Computed values

- gaseous Hf(OMe)4(AsH3), name: (arsine)tetramethoxohafnium: ωB97M-V//ωB97X-D3(BJ) O 2p share of the orbital emptied by vertical ionization 54 %, As 4p share of the orbital emptied by vertical ionization 21 %, H 1s share of the orbital emptied by vertical ionization 13 %, As 4s share of the orbital emptied by vertical ionization 6 %, root-mean-square radius of the orbital emptied by vertical ionization 2.5 Å
- Mo3Al8 (C2/m), vacant aluminum site, β = 101°: RPBE (remark: the same calculation in r2SCAN missed its lab check on diffusion in compounds; the path runs obliquely to this direction) migration barrier (along c) 1.02 eV, activation energy of diffusion, formation plus migration (along c, stoichiometric crystal at 300 °C) 2.93 eV